DFT results

According to PET-MAD-S 1.6 (machine-learned potential), Ir2SrP2 [I4/mmm, no. 139] (uniaxial [110] strain of +1.5%) has a volume of 19 Å³/atom. At the PBEsol level, Co3N [P6322, no. 182] shows a lattice constant a of 4.464 Å, a lattice constant c of 4.276 Å, a density of 8.587 g/cm³ and a mean distance to the nearest neighbour of 1.847 Å. Measurements on Co3N (hexagonal close-packed) find a density of 7.92 g/cm³. At the r²SCAN-L level, PtOsBaO6 [P-31c, no. 163] shows a spin polarisation near the Fermi level of 90.75 % and a largest spin moment on one atom of 1.328 μB. According to r2SCAN, GaPdNb6 [P3, no. 143] has a density of states within about 0.4 eV of the Fermi level of 0.963 states/eV per atom and an energy relative to the Pm-3 order of -29.16 meV/atom. According to r2SCAN, Zr3TiC2Ga2 [P3m1] has an elastic constant C33 of 238.8 GPa, an elastic constant C44 of 92.08 GPa, a Poisson's ratio (Hill average) of 0.212, a longitudinal speed of sound in a polycrystal of 6.548 km/s, a transverse speed of sound in a polycrystal of 3.958 km/s and an elastic Debye temperature of 514.9 K. At the PBEsol level, Ir3Mn2Ge [P-3m1, no. 164] (at a pressure of 6 GPa) shows an elastic constant C33 of 474.4 GPa, an elastic constant C44 of 87.23 GPa, a largest spin moment on one atom of 3.528 μB, a Poisson's ratio (Hill average) of 0.333, a longitudinal speed of sound in a polycrystal of 5.120 km/s and a transverse speed of sound in a polycrystal of 2.561 km/s. According to HSE06+D3, C6H12 [P21/c] has a calculated smallest direct gap of 8.260 eV. At the mTASK level, C2H6Cd [P21/c, no. 14] (remark: doubtful) shows a hole mass (harmonic mean over directions) of 1.974 m_e. According to MACE-MPA-0 (machine-learned potential), Au3Ti [Pm-3m, no. 221] has a bulk modulus of 133 GPa. At the r2SCAN level, orthorhombic Al6Mn (uniaxial [001] strain of -1.5%) shows a longest distance from Mn to its first shell of neighbours of 2.625 Å and a mean transverse strain of 0.387 %. At the rVV10 level, alpha-CF4 [C2/c] (at 4 GPa) shows a mean electron mass of 0.65 m_e. According to PET-OMAD-S+D3(BJ) (machine-learned potential), MgZn7O8 [Cm] (-1.6% biaxial strain in the (100) plane) has a volume of 11 Å³/atom.